Relaxed structures from a DFT study of an O vacancy holding one H in amorphous In-Ga-Mg oxide (In:Ga:Mg = 1:1:1)

They can include metastable forms and reference structures, such as a clean host or a free molecule. Learned potentials proposed many of the starting structures, and made any amorphous part.

A periodic cell (Ga22HIn22Mg22O87, charge +1), relaxed in r2SCAN:
154
Lattice="12.4288 0 0 0 12.4288 0 0 0 12.4288" pbc="T T T"
O 9.954 9.155 0.216
O 8.285 11.481 0.243
O 5.259 6.191 0.344
In 1.843 0.124 0.417
O 8.332 1.787 0.373
In 6.652 4.56 0.406
O 8.388 5.638 0.447
Mg 6.602 0.984 0.472
Ga 1.252 4.652 0.482
Ga 9.497 0.427 0.616
O 5.621 2.828 0.654
O 2.034 6.463 0.708
Ga 8.221 9.704 0.698
O 0.191 2.81 0.761
Ga 11.442 6.996 0.854
H 0.035 8.233 0.928
Ga 11.015 3.795 0.953
O 3.062 1.746 1.076
In 2.092 8.839 1.125
O 12.03 5.299 1.275
O 4.801 9.913 1.508
In 5.521 7.89 1.625
O 5.691 0.333 1.991
O 2.163 4.271 2.185
O 11.27 10.734 2.204
O 1.031 0.357 2.277
O 10.337 0.89 2.269
O 10.329 7.105 2.342
O 9.873 3.861 2.388
O 3.506 7.744 2.402
In 8.773 5.717 2.524
Ga 2.631 6.058 2.549
O 8.17 9.419 2.516
In 1.169 2.437 2.627
O 6.942 4.673 2.569
Ga 5.274 11.156 2.688
In 10.184 9.111 2.773
In 4.128 1.363 2.858
O 1.487 9.625 3
Ga 9.526 2.264 3.162
O 7.789 1.687 3.321
O 1.192 6.777 3.501
O 6.308 7.682 3.535
Ga 10.894 12.029 3.487
Ga 6.802 3.201 3.56
O 3.734 11.793 3.584
In 1.623 11.497 3.785
O 3.943 5.684 3.904
O 12.395 3.316 4.056
Mg 2.331 8.298 4.148
O 2.602 2.039 4.216
O 5.154 2.679 4.152
O 6.273 10.962 4.209
Mg 7.275 9.271 4.312
In 0.216 5.278 4.421
O 9.434 11.442 4.435
Mg 7.695 12.368 4.369
O 8.679 6.063 4.589
Ga 4.906 7.164 4.611
O 12.191 0.067 4.745
O 10.41 8.758 4.823
O 10.057 2.156 4.92
In 3.478 3.937 4.878
O 4.054 8.769 5.011
Mg 4.543 10.878 5.296
O 7.315 3.532 5.394
Ga 9.841 7.109 5.439
Mg 11.911 2.133 5.532
Mg 12.209 8.469 5.678
O 1.878 4.979 5.843
Mg 7.332 5.403 5.819
O 11.608 6.501 5.782
O 2.198 11.437 5.84
Mg 2.82 1.055 6.047
O 5.578 6.17 6.034
O 1.599 8.198 6.05
O 7.59 0.949 6.095
Ga 8.717 2.486 6.051
O 7.835 9.523 6.231
O 4.673 0.281 6.293
In 5.75 2.079 6.257
In 9.687 10.417 6.32
O 3.79 2.889 6.704
In 0.309 11.801 6.731
Mg 3.157 9.094 6.826
O 1.048 1.553 6.913
O 11.621 3.651 6.915
O 11.749 9.943 6.878
Mg 1.941 6.59 7.081
O 9.516 7.191 7.231
O 4.782 10.128 7.176
In 1.228 3.717 7.351
O 7.722 5.093 7.724
Mg 11.202 6.187 7.748
O 9.984 11.996 7.66
O 9.084 2.589 7.845
Ga 5.194 6.405 7.832
O 3.615 7.37 7.817
Mg 6.668 9.622 7.88
Ga 4.927 11.785 7.902
In 8.169 0.588 8.129
O 6.215 2.328 8.309
Ga 8.169 6.756 8.34
O 6.52 7.625 8.406
Ga 10.715 3.25 8.485
O 0.959 5.588 8.496
O 6.651 11.622 8.569
Mg 4.237 3.006 8.755
O 5.158 4.832 8.815
Mg 12.321 9.472 8.771
O 0.397 11.919 8.789
Ga 6.855 3.976 8.907
O 1.922 9.509 9.05
O 3.606 12.385 9.037
Mg 1.036 1.407 9.069
O 2.245 3.171 9.097
O 11.553 7.7 9.077
O 10.566 4.956 9.224
O 11.565 1.947 9.467
Mg 10.804 12.252 9.563
In 3.44 8.295 9.766
O 8.232 9.65 9.944
O 5.238 9.317 10.023
O 8.864 0.574 10.089
Ga 2.078 4.762 10.07
Mg 12.091 6.099 10.14
O 8.465 6.947 10.141
In 1.846 11.256 10.185
O 3.081 6.317 10.303
O 11.276 10.29 10.311
Mg 6.917 8.266 10.444
In 10.006 8.549 10.435
Ga 4.495 0.393 10.608
O 4.384 2.184 10.629
O 7.657 3.912 10.584
Mg 7.707 11.456 10.559
O 1.228 0.825 11
Mg 8.782 2.308 11.024
In 9.373 5.258 11.041
O 0.599 4.734 11.143
Mg 11.973 1.989 11.436
O 6.003 12.131 11.4
O 10.865 6.763 11.558
O 3.417 11.65 11.643
O 10.347 3.397 11.719
O 3.029 4.341 11.911
In 4.997 10.176 11.896
O 10.997 0.239 11.98
O 3.482 8.444 11.973
Ga 3.558 6.341 12.078
Ga 3.966 2.841 12.294
O 6.761 8.794 12.424
O 1.153 10.512 12.357
In 11.484 10.641 12.422

A periodic cell (Ga22HIn22Mg22O87, charge +1), relaxed in HSE06:
154
Lattice="12.4288 0 0 0 12.4288 0 0 0 12.4288" pbc="T T T"
O 6.759 8.793 -0.001
In 11.483 10.642 0.002
O 9.962 9.16 0.217
O 8.283 11.466 0.244
In 1.849 0.138 0.416
O 8.321 1.772 0.369
O 5.242 6.201 0.371
Mg 6.58 1.007 0.454
In 6.63 4.592 0.457
Ga 1.242 4.665 0.474
O 8.388 5.602 0.456
Ga 9.478 0.414 0.624
O 5.623 2.856 0.609
O 2.029 6.467 0.713
Ga 8.225 9.693 0.698
O 0.182 2.807 0.758
Ga 11.421 6.993 0.839
Ga 11.011 3.792 0.935
H 0.027 8.229 0.917
O 3.082 1.749 1.057
In 2.081 8.837 1.125
O 12.013 5.301 1.248
O 4.825 9.937 1.502
In 5.501 7.914 1.617
O 5.685 0.37 1.985
O 2.149 4.275 2.161
O 11.273 10.715 2.223
O 1.066 0.386 2.279
O 10.319 0.862 2.28
O 10.308 7.107 2.32
O 9.886 3.838 2.382
O 3.497 7.739 2.397
In 8.798 5.686 2.529
Ga 2.623 6.053 2.549
O 8.191 9.433 2.518
In 1.162 2.46 2.626
O 6.963 4.657 2.596
Ga 5.281 11.191 2.675
In 10.188 9.099 2.782
In 4.118 1.383 2.851
O 1.507 9.63 2.993
Ga 9.538 2.249 3.169
O 7.803 1.683 3.346
O 1.197 6.757 3.522
O 6.302 7.692 3.51
Ga 10.892 12.012 3.498
Ga 6.811 3.186 3.585
O 3.736 11.815 3.566
In 1.629 11.501 3.763
O 3.936 5.669 3.901
O 12.415 3.331 4.075
Mg 2.328 8.294 4.139
O 2.611 2.074 4.204
O 5.16 2.671 4.159
O 6.269 10.976 4.197
Mg 7.265 9.282 4.29
Mg 7.703 12.363 4.387
In 0.24 5.278 4.476
O 9.439 11.445 4.458
O 8.695 6.061 4.586
Ga 4.914 7.149 4.584
O 12.198 0.047 4.747
O 10.438 8.745 4.821
O 10.068 2.159 4.926
In 3.492 3.939 4.894
O 4.058 8.748 4.986
Mg 4.528 10.905 5.279
O 7.323 3.525 5.408
Ga 9.848 7.11 5.442
Mg 11.923 2.132 5.535
Mg 12.217 8.466 5.708
Mg 7.34 5.402 5.811
O 11.612 6.497 5.806
O 2.212 11.461 5.802
O 1.895 4.972 5.874
Mg 2.825 1.074 6.031
O 5.592 6.182 6.021
O 7.588 0.946 6.106
Ga 8.722 2.471 6.053
O 1.61 8.195 6.057
O 7.851 9.521 6.2
O 4.668 0.286 6.3
In 5.754 2.07 6.264
In 9.695 10.414 6.317
O 3.81 2.891 6.698
In 0.356 11.788 6.722
Mg 3.22 9.035 6.782
O 1.061 1.554 6.91
O 11.633 3.63 6.928
O 11.758 9.957 6.881
Mg 1.943 6.591 7.101
O 4.787 10.126 7.143
O 9.511 7.201 7.227
In 1.221 3.72 7.369
O 7.72 5.11 7.714
O 9.939 11.956 7.685
O 9.092 2.572 7.84
Mg 11.185 6.21 7.766
Ga 5.21 6.411 7.82
O 3.623 7.366 7.827
Mg 6.671 9.625 7.82
Ga 4.92 11.771 7.895
In 8.162 0.575 8.138
O 6.213 2.338 8.301
Ga 8.167 6.766 8.337
O 6.527 7.646 8.385
Ga 10.71 3.246 8.49
O 0.961 5.595 8.506
O 6.645 11.607 8.547
Mg 4.242 3.021 8.75
O 5.172 4.841 8.798
Mg 12.311 9.477 8.785
O 0.402 11.917 8.773
Ga 6.865 3.98 8.891
O 3.608 12.344 9.042
Mg 1.024 1.403 9.07
O 2.247 3.188 9.095
O 11.537 7.709 9.087
O 1.888 9.495 9.129
O 10.56 4.954 9.219
O 11.561 1.943 9.471
Mg 10.789 12.232 9.55
In 3.426 8.296 9.777
O 5.217 9.301 10.041
O 8.248 9.657 9.979
O 8.851 0.575 10.091
Ga 2.076 4.781 10.069
Mg 12.07 6.098 10.142
O 8.456 6.953 10.135
In 1.823 11.256 10.204
O 3.096 6.325 10.309
O 11.277 10.293 10.321
Mg 6.918 8.29 10.435
In 10.004 8.555 10.447
O 7.681 3.909 10.548
Ga 4.482 0.381 10.603
O 4.364 2.168 10.614
Mg 7.712 11.455 10.581
O 1.212 0.808 11.002
Mg 8.771 2.307 11.028
In 9.349 5.255 11.031
O 0.604 4.761 11.141
Mg 11.95 1.96 11.441
O 5.99 12.125 11.397
O 10.836 6.76 11.549
O 3.405 11.647 11.644
O 10.336 3.395 11.71
O 3.027 4.351 11.902
In 4.988 10.178 11.894
O 10.982 0.225 12.002
O 3.472 8.449 11.991
Ga 3.55 6.348 12.086
Ga 3.962 2.849 12.269
O 1.143 10.529 12.384

A periodic cell (Ga22In22Mg22O88), relaxed in r2SCAN:
154
Lattice="12.4288 0 0 0 12.4288 0 0 0 12.4288" pbc="T T T"
O 6.742 8.813 -0.001
O 9.839 9.16 0.094
O 8.236 11.506 0.307
In 1.856 0.171 0.404
O 8.424 1.744 0.387
In 6.637 4.566 0.411
O 8.367 5.63 0.425
O 5.242 6.193 0.36
Mg 6.707 0.9 0.495
Ga 1.293 4.6 0.479
Ga 9.584 0.355 0.612
O 5.679 2.799 0.636
O 2.027 6.407 0.72
Ga 8.202 9.711 0.738
O 0.214 2.769 0.764
Ga 11.475 6.913 0.807
Ga 11.033 3.761 0.947
O 12.332 8.506 0.908
O 3.098 1.764 1.076
In 1.957 8.836 1.143
O 12.078 5.242 1.274
O 4.817 9.937 1.514
In 5.474 7.91 1.618
O 5.699 0.34 1.995
O 2.188 4.255 2.233
O 11.208 10.811 2.158
O 1.101 0.363 2.3
O 10.387 0.918 2.268
O 10.362 7.005 2.313
O 9.867 3.864 2.362
O 3.46 7.777 2.392
In 8.761 5.721 2.508
O 8.322 9.359 2.53
In 1.174 2.43 2.649
O 6.931 4.683 2.573
Ga 2.623 6.069 2.554
In 10.386 9.023 2.633
Ga 5.296 11.164 2.7
In 4.127 1.353 2.865
Ga 9.527 2.265 3.137
O 1.462 9.658 3.098
O 7.791 1.69 3.315
O 1.193 6.791 3.515
O 6.31 7.716 3.512
Ga 10.892 12.036 3.494
Ga 6.804 3.202 3.551
O 3.774 11.789 3.629
In 1.651 11.523 3.838
O 3.952 5.715 3.907
O 5.156 2.686 4.142
O 12.396 3.319 4.06
O 2.611 2.028 4.236
Mg 2.36 8.313 4.155
O 6.332 10.941 4.192
Mg 7.381 9.265 4.271
In 0.214 5.282 4.408
Mg 7.708 12.381 4.376
O 9.445 11.508 4.482
O 8.681 6.091 4.577
Ga 4.934 7.186 4.617
O 10.461 8.769 4.748
O 12.191 0.086 4.758
O 10.057 2.198 4.902
In 3.477 3.943 4.852
O 4.076 8.784 5.024
Mg 4.618 10.847 5.301
O 7.317 3.543 5.385
Ga 9.859 7.146 5.404
Mg 11.908 2.134 5.531
Mg 12.254 8.48 5.614
O 1.886 4.983 5.83
Mg 7.355 5.415 5.816
O 11.617 6.513 5.765
O 2.194 11.467 5.897
Ga 8.722 2.501 6.041
O 5.605 6.188 6.032
Mg 2.837 1.049 6.074
O 7.606 0.959 6.097
O 1.628 8.2 6.061
O 7.887 9.516 6.219
O 4.707 0.276 6.278
In 5.76 2.085 6.251
In 9.736 10.411 6.296
O 3.805 2.899 6.69
In 0.284 11.818 6.758
O 1.055 1.569 6.922
O 11.63 3.658 6.908
Mg 3.169 9.117 6.854
O 11.78 9.922 6.862
Mg 1.959 6.591 7.079
O 9.517 7.19 7.202
O 4.833 10.122 7.184
In 1.242 3.722 7.342
O 7.746 5.092 7.716
Mg 11.199 6.184 7.723
O 10.069 11.99 7.652
O 9.101 2.579 7.833
Ga 5.207 6.418 7.83
O 3.626 7.374 7.828
Mg 6.754 9.631 7.904
Ga 4.969 11.787 7.89
In 8.246 0.567 8.111
O 6.219 2.341 8.294
Ga 8.179 6.763 8.328
O 6.532 7.63 8.4
Ga 10.731 3.242 8.48
O 0.983 5.579 8.491
O 6.696 11.64 8.548
Mg 4.258 3.017 8.74
O 5.182 4.845 8.81
Mg 12.352 9.43 8.757
O 0.424 11.933 8.812
Ga 6.875 3.974 8.897
O 1.956 9.526 9.03
O 3.656 12.409 9.015
Mg 1.054 1.424 9.069
O 2.274 3.176 9.081
O 11.563 7.668 9.059
O 10.568 4.946 9.203
O 11.577 1.946 9.465
Mg 10.85 12.204 9.622
In 3.436 8.292 9.786
O 8.21 9.639 9.833
O 5.231 9.311 10.042
O 8.901 0.542 10.086
Ga 2.104 4.747 10.075
Mg 12.097 6.062 10.12
O 8.46 6.938 10.133
In 1.882 11.277 10.195
O 3.095 6.308 10.312
O 11.306 10.234 10.281
Mg 6.918 8.271 10.449
In 9.998 8.533 10.411
Mg 7.724 11.434 10.54
Ga 4.556 0.419 10.583
O 4.432 2.209 10.606
O 7.688 3.878 10.562
O 1.279 0.891 10.984
Mg 8.811 2.277 11.033
In 9.37 5.236 11.027
O 0.621 4.71 11.137
Mg 11.99 1.954 11.432
O 6.048 12.131 11.377
O 10.859 6.698 11.527
O 3.475 11.712 11.625
O 10.376 3.38 11.707
O 3.052 4.316 11.918
In 4.978 10.193 11.903
O 11.057 0.138 11.952
O 3.449 8.439 11.999
Ga 3.543 6.369 12.093
Ga 4.018 2.826 12.285
O 1.252 10.621 12.287
In 11.586 10.444 12.421

A periodic cell (Ga22HIn22Mg22O87, net moment 1 μB), relaxed in r2SCAN:
154
Lattice="12.4288 0 0 0 12.4288 0 0 0 12.4288" pbc="T T T"
O 10.12 9.088 0.041
O 6.897 8.792 0.083
O 5.348 6.2 0.343
In 1.953 0.064 0.355
O 8.316 1.72 0.428
In 6.709 4.555 0.442
O 8.428 5.688 0.449
O 8.482 11.37 0.361
Ga 1.361 4.574 0.463
Ga 9.559 0.432 0.691
Mg 6.577 0.968 0.71
O 0.223 2.79 0.73
O 5.67 2.815 0.681
O 2.185 6.373 0.692
Ga 11.55 6.952 0.819
Ga 8.465 9.566 0.769
Ga 11.072 3.817 0.942
H 0.156 8.181 0.912
O 3.192 1.64 0.985
In 2.206 8.809 0.978
O 12.159 5.266 1.245
O 4.859 9.889 1.507
In 5.569 7.896 1.657
O 11.121 10.892 2.081
O 1.007 0.316 2.2
O 2.221 4.197 2.201
O 10.334 1.003 2.316
O 5.819 0.259 2.364
O 9.902 3.959 2.352
O 10.596 7.034 2.436
In 8.833 5.854 2.519
Ga 2.675 6.043 2.532
O 3.483 7.814 2.473
O 8.641 9.056 2.478
In 1.103 2.384 2.616
O 6.983 4.775 2.579
In 4.059 1.285 2.867
In 10.756 9.052 2.891
Ga 5.093 11.044 2.858
Ga 9.504 2.395 3.166
O 3.418 11.7 3.23
O 7.77 1.828 3.298
O 1.25 6.738 3.481
Ga 10.703 12.055 3.502
Ga 6.734 3.304 3.556
O 6.355 7.775 3.593
O 4.025 5.637 3.828
In 1.378 11.407 3.776
O 0.443 9.5 3.87
O 12.364 3.362 4.022
O 5.082 2.719 4.073
O 6.361 10.721 4.125
Mg 7.447 0.016 4.196
O 2.535 2.004 4.189
Mg 2.179 8.31 4.234
Mg 7.776 9.28 4.161
In 0.148 5.335 4.397
O 9.205 11.47 4.409
O 8.693 6.035 4.61
Ga 4.925 7.103 4.581
O 12.011 0.152 4.727
In 3.378 3.919 4.787
O 9.995 2.266 4.93
O 10.019 8.849 4.898
O 4.039 8.654 5.104
O 7.231 3.538 5.411
Mg 11.849 2.215 5.511
Ga 9.804 7.124 5.484
Mg 12.184 8.703 5.603
O 11.588 6.637 5.732
Mg 5.581 9.83 5.653
O 1.85 5.024 5.8
O 2.012 11.477 5.829
Mg 7.347 5.393 5.853
Mg 2.716 1.002 5.968
Ga 8.622 2.426 6.049
O 4.602 0.33 6.098
O 7.471 0.922 6.068
O 5.612 6.193 6.052
In 5.659 2.123 6.184
O 1.519 8.231 6.16
O 7.501 9.663 6.372
In 9.454 10.506 6.378
O 3.725 2.928 6.662
In 0.162 11.867 6.689
O 0.972 1.611 6.865
O 11.607 3.752 6.891
Mg 3.02 9.238 6.858
O 11.55 10.038 6.894
Mg 1.95 6.621 7.093
In 1.236 3.74 7.316
O 9.488 7.239 7.277
O 4.74 10.082 7.368
Mg 11.225 6.245 7.731
Ga 4.663 11.862 7.673
O 9.689 12.057 7.703
O 9.049 2.595 7.829
O 7.738 5.111 7.758
Ga 5.17 6.405 7.844
O 3.618 7.4 7.82
In 7.902 0.701 8.23
O 6.244 2.363 8.239
Ga 10.684 3.282 8.44
Ga 8.137 6.782 8.371
Mg 6.548 9.724 8.401
O 0.979 5.591 8.486
O 6.48 7.59 8.517
Mg 4.225 2.953 8.721
Mg 12.313 9.545 8.723
O 0.33 11.951 8.743
O 5.139 4.805 8.799
O 6.167 11.957 8.829
O 3.452 0.115 8.888
Ga 6.845 3.995 8.92
Mg 1.043 1.427 9.031
O 1.969 9.557 8.965
O 2.257 3.167 9.066
O 11.604 7.731 9.085
O 10.575 4.983 9.208
O 11.546 1.976 9.421
Mg 10.714 12.324 9.486
In 3.48 8.331 9.746
O 8.107 9.714 9.902
Ga 2.134 4.75 10.039
O 8.784 0.617 10.117
Mg 12.138 6.072 10.122
O 5.322 9.313 10.07
In 1.915 11.354 10.059
O 8.52 6.992 10.163
O 11.162 10.37 10.187
Ga 4.811 0.269 10.339
O 3.122 6.311 10.271
In 10.029 8.568 10.359
O 4.573 2.076 10.533
O 7.663 3.933 10.601
Mg 6.955 8.207 10.589
Mg 7.863 11.471 10.845
O 1.252 0.86 10.972
In 9.412 5.263 11.041
Mg 8.756 2.311 11.105
O 0.676 4.715 11.133
Mg 11.998 1.985 11.402
O 3.55 11.624 11.425
O 10.93 6.691 11.55
O 6.112 12.12 11.599
O 10.345 3.396 11.735
O 3.144 4.255 11.845
O 10.973 0.303 11.938
O 3.628 8.371 11.918
In 5.091 10.209 11.932
Ga 3.671 6.268 12.02
Ga 4.078 2.719 12.178
O 1.162 10.56 12.17
In 11.497 10.711 12.293

A periodic cell (Ga22HIn22Mg22O87, net moment 1 μB), relaxed in HSE06:
154
Lattice="12.4288 0 0 0 12.4288 0 0 0 12.4288" pbc="T T T"
O 10.06 9.105 0.03
O 6.859 8.773 0.055
O 8.396 11.387 0.236
In 1.845 0.098 0.415
O 8.283 1.726 0.371
O 5.304 6.199 0.382
Ga 1.319 4.637 0.468
In 6.67 4.572 0.48
O 8.404 5.635 0.454
Ga 9.494 0.411 0.626
Mg 6.543 0.99 0.616
O 0.207 2.793 0.741
O 5.634 2.847 0.673
O 2.145 6.437 0.713
Ga 8.396 9.609 0.714
Ga 11.489 6.965 0.796
Ga 11.06 3.806 0.924
H 0.075 8.208 0.918
O 3.106 1.697 1.033
In 2.181 8.794 1.005
O 12.101 5.284 1.228
O 4.889 9.899 1.503
In 5.546 7.908 1.646
O 11.161 10.857 2.08
O 5.723 0.294 2.206
O 2.194 4.241 2.167
O 1.005 0.352 2.278
O 10.275 0.937 2.272
O 9.895 3.902 2.335
O 10.478 7.066 2.365
In 8.837 5.766 2.523
O 3.495 7.804 2.49
O 8.566 9.215 2.458
In 1.133 2.433 2.625
O 6.986 4.722 2.603
Ga 2.665 6.053 2.554
In 10.638 9.06 2.833
Ga 5.104 11.097 2.811
In 4.038 1.301 2.875
Ga 9.494 2.337 3.136
O 7.763 1.775 3.299
O 3.45 11.729 3.299
O 1.254 6.731 3.529
Ga 10.766 12.047 3.478
Ga 6.736 3.249 3.574
O 6.342 7.767 3.561
In 1.424 11.425 3.829
O 4.008 5.627 3.856
O 0.573 9.53 3.868
O 12.4 3.378 4.041
O 5.099 2.672 4.115
Mg 7.678 9.267 4.133
O 6.357 10.802 4.101
O 2.557 2.047 4.217
Mg 2.209 8.321 4.238
Mg 7.557 12.421 4.259
O 9.289 11.466 4.418
In 0.21 5.32 4.483
O 8.705 6.052 4.595
Ga 4.926 7.11 4.573
O 12.023 0.159 4.745
O 10.014 2.281 4.891
In 3.437 3.917 4.857
O 10.142 8.822 4.866
O 4.069 8.673 5.097
O 7.243 3.539 5.407
Mg 11.869 2.201 5.498
Ga 9.836 7.12 5.466
Mg 12.237 8.715 5.55
Mg 5.563 9.925 5.634
Mg 7.35 5.402 5.823
O 11.604 6.61 5.755
O 1.892 5.008 5.857
O 2.01 11.515 5.867
Mg 2.757 0.986 6.013
Ga 8.655 2.468 6.018
O 5.617 6.192 6.035
O 7.527 0.949 6.051
In 5.691 2.083 6.232
O 1.551 8.222 6.175
O 7.554 9.629 6.247
O 4.632 0.311 6.263
In 9.514 10.47 6.329
O 3.779 2.925 6.693
In 0.157 11.869 6.713
Mg 3.073 9.214 6.846
O 1.005 1.615 6.9
O 11.628 3.725 6.888
O 11.599 10.013 6.881
Mg 1.958 6.622 7.123
In 1.234 3.73 7.343
O 9.481 7.243 7.251
O 4.775 10.055 7.374
O 9.827 12.034 7.637
O 7.745 5.101 7.722
Mg 11.211 6.272 7.735
O 9.08 2.593 7.795
Ga 5.191 6.407 7.827
O 3.634 7.392 7.83
Ga 4.849 11.815 7.818
In 8.043 0.662 8.152
O 6.245 2.333 8.275
Mg 6.64 9.675 8.32
Ga 10.697 3.287 8.434
Ga 8.152 6.757 8.358
O 0.979 5.593 8.503
O 6.504 7.587 8.485
O 6.532 11.726 8.625
Mg 4.243 2.996 8.745
Mg 12.318 9.504 8.713
O 5.174 4.816 8.787
O 0.359 11.964 8.763
Ga 6.869 3.978 8.89
O 1.95 9.54 9.047
O 3.591 12.395 9.037
Mg 1.017 1.436 9.054
O 2.262 3.193 9.082
O 11.579 7.722 9.088
O 10.564 4.984 9.19
O 11.547 1.991 9.431
Mg 10.74 12.287 9.485
In 3.494 8.332 9.742
O 8.147 9.654 9.875
Ga 2.11 4.788 10.04
O 8.828 0.598 10.073
Mg 12.095 6.071 10.119
O 8.502 6.96 10.15
O 5.322 9.314 10.07
In 1.84 11.312 10.15
O 11.175 10.343 10.173
O 3.134 6.325 10.278
In 10.011 8.559 10.35
Ga 4.537 0.356 10.592
O 4.441 2.153 10.614
O 7.69 3.915 10.553
Mg 6.953 8.205 10.56
Mg 7.75 11.475 10.653
O 1.25 0.869 10.99
In 9.382 5.245 11.034
Mg 8.762 2.298 11.053
O 0.659 4.757 11.137
Mg 11.972 1.977 11.409
O 10.877 6.694 11.531
O 6.024 12.138 11.491
O 3.443 11.622 11.619
O 10.338 3.39 11.72
O 10.959 0.285 11.94
O 3.094 4.331 11.884
O 3.61 8.391 11.926
In 5.058 10.194 11.924
Ga 3.634 6.307 12.039
O 1.084 10.601 12.175
Ga 3.995 2.81 12.269
In 11.447 10.691 12.279

A periodic cell (Ga22HIn22Mg22O87, charge -1), relaxed in r2SCAN:
154
Lattice="12.4288 0 0 0 12.4288 0 0 0 12.4288" pbc="T T T"
O 6.953 8.832 0.056
O 5.46 6.276 0.168
In 1.899 0.098 0.3
O 8.334 1.741 0.426
In 6.701 4.554 0.369
O 8.418 5.701 0.444
O 8.498 11.414 0.356
Ga 1.422 4.529 0.521
Ga 9.592 0.465 0.684
Mg 6.614 0.941 0.721
O 0.244 2.765 0.749
O 5.703 2.79 0.654
Ga 8.518 9.614 0.749
O 2.265 6.258 0.772
Ga 11.651 6.947 0.848
Ga 11.111 3.824 0.944
O 3.264 1.53 0.964
H 0.143 8.206 0.972
O 12.22 5.243 1.317
In 2.566 9.098 1.41
O 4.916 9.837 1.533
In 5.861 7.857 1.654
O 11.094 10.873 2.065
O 1.023 0.283 2.195
O 10.333 0.998 2.333
O 9.91 3.941 2.328
O 2.246 4.108 2.292
O 5.867 0.218 2.382
O 8.645 9.038 2.438
O 6.958 4.784 2.528
In 8.853 5.818 2.508
O 10.619 6.992 2.459
O 3.912 7.532 2.45
Ga 2.824 5.954 2.561
In 1.061 2.332 2.665
In 4.058 1.234 2.873
In 10.774 9.019 2.904
Ga 5.134 11.011 2.889
Ga 9.49 2.395 3.163
O 7.751 1.854 3.286
O 3.474 11.679 3.289
Ga 6.687 3.322 3.522
O 1.417 6.734 3.493
Ga 10.695 12.025 3.499
O 6.445 7.803 3.673
In 1.404 11.306 3.707
O 4.098 5.484 3.903
O 5.061 2.671 4.048
O 12.344 3.382 4.03
O 0.268 9.486 3.983
Mg 7.424 0.024 4.178
O 2.507 1.926 4.203
Mg 7.859 9.308 4.17
O 6.382 10.69 4.169
In 0.175 5.372 4.315
Mg 2.035 8.352 4.347
Ga 4.86 7.12 4.443
O 9.18 11.447 4.4
O 8.702 5.94 4.601
O 11.987 0.169 4.712
In 3.301 3.836 4.799
O 9.962 2.29 4.931
O 9.9 8.819 4.898
O 3.94 8.645 5.059
O 7.169 3.561 5.389
Mg 11.818 2.236 5.519
Ga 9.773 7.072 5.467
Mg 5.588 9.698 5.644
O 11.575 6.639 5.673
Mg 12.073 8.69 5.69
O 1.819 5.015 5.8
Mg 7.268 5.43 5.811
O 1.97 11.441 5.795
O 7.458 0.941 6.047
Mg 2.688 0.966 5.978
Ga 8.579 2.474 6.035
O 5.606 6.355 6.031
O 4.586 0.309 6.069
In 5.637 2.104 6.153
O 1.435 8.263 6.237
In 9.407 10.526 6.408
O 7.485 9.676 6.454
In 0.127 11.869 6.649
O 3.721 2.884 6.659
O 0.954 1.643 6.865
O 11.54 3.748 6.886
Mg 2.977 9.251 6.891
O 11.475 10.063 6.925
Mg 1.92 6.627 7.094
O 9.508 7.209 7.271
O 4.732 10.049 7.347
In 1.148 3.812 7.36
Ga 4.653 11.833 7.631
O 7.699 5.124 7.718
Mg 11.272 6.248 7.737
O 9.662 12.114 7.684
O 8.995 2.629 7.823
Ga 5.154 6.437 7.821
O 3.576 7.4 7.858
In 7.87 0.73 8.221
O 6.234 2.37 8.214
Ga 10.631 3.303 8.438
O 0.808 5.676 8.392
Ga 8.143 6.774 8.358
Mg 6.536 9.712 8.406
O 6.482 7.582 8.536
Mg 4.217 2.946 8.675
Mg 12.289 9.585 8.737
O 0.313 11.97 8.708
O 3.438 0.112 8.831
O 5.118 4.814 8.761
O 6.138 11.957 8.819
Ga 6.83 4.008 8.898
O 1.957 9.581 8.938
Mg 1.02 1.45 8.985
O 2.26 3.233 9.047
O 11.579 7.769 9.116
O 10.55 4.992 9.22
O 11.514 1.995 9.401
Mg 10.695 12.362 9.458
In 3.417 8.338 9.779
O 8.071 9.719 9.895
In 1.904 11.393 10.03
O 8.762 0.64 10.107
Mg 12.178 6.075 10.129
O 5.287 9.277 10.086
O 11.086 10.426 10.141
Ga 2.266 4.647 10.241
O 8.527 6.996 10.155
Ga 4.827 0.241 10.294
In 10.005 8.594 10.332
O 3.106 6.31 10.366
O 4.598 2.051 10.484
O 7.658 3.949 10.586
Mg 6.934 8.177 10.58
Mg 7.872 11.478 10.838
O 1.288 0.975 10.917
Mg 8.765 2.332 11.102
In 9.437 5.29 11.058
O 0.696 4.7 11.163
Mg 12.017 2.036 11.371
O 3.569 11.624 11.375
O 10.976 6.655 11.595
O 6.122 12.108 11.595
O 10.365 3.41 11.742
O 10.994 0.346 11.928
O 3.124 4.114 11.887
In 5.087 10.211 11.936
O 3.556 8.457 11.982
O 1.106 10.71 11.991
Ga 3.695 6.517 12.109
Ga 4.115 2.621 12.158
In 11.494 10.727 12.249
O 10.126 9.113 12.414
